First-principles data

- amorphous 1:3:6 indium-gallium-zinc oxide, O atom (bonded to 1 Ga and 3 Zn; 2.83 Å from the defect) at an O vacancy holding one H (charge -1; as H on metal; the missing O was bonded to 1 In, 1 Ga and 2 Zn; nearest metals Zn at 1.6 Å, Zn at 1.8 Å, Ga at 2.2 Å, In at 2.3 Å and Zn at 2.6 Å): r2SCAN (remark: such values missed their lab check; a learned potential made the glass; it may ionize in a larger cell; metals trap two of the electrons, and in HSE06 such forms are almost never as stable as charge +1) ¹⁷O C_Q 3.21 MHz, asymmetry parameter η of the electric field gradient tensor 0.53
- gaseous GeMe(NH2)3, name: triamino(methyl)germane: G0W0@ωB97X-D3(BJ)//ωB97X-D3(BJ) IE of occupied level 7, numbered from the top with degenerate levels merged 14.3 eV, IE of occupied level 8, numbered from the top with degenerate levels merged 14.5 eV, IE of occupied level 9, numbered from the top with degenerate levels merged 16.0 eV, IE of occupied level 10, numbered from the top with degenerate levels merged 16.4 eV, IE of occupied level 11, numbered from the top with degenerate levels merged 17.5 eV
- gaseous PbCl3, name: lead trichloride: G0W0@ωB97X-D3(BJ)//ωB97X-D3(BJ) (remark: not checked against measurements) IE of occupied level 7, numbered from the top with degenerate levels merged 13.6 eV, IE of occupied level 8, numbered from the top with degenerate levels merged 17.2 eV, IE of occupied level 9, numbered from the top with degenerate levels merged 17.7 eV, IE of occupied level 10, numbered from the top with degenerate levels merged 24.7 eV, IE of occupied level 11, numbered from the top with degenerate levels merged 25.3 eV
- the gas-phase dissociative electron attachment e⁻ + Co(EtCp)(OH) → Co(OH)⁻ + EtCp: B2GP-PLYP-D3(BJ)//ωB97X-D3(BJ) (remark: not checked against measurements) E_th (thermochemical, 0 K) 2.40 eV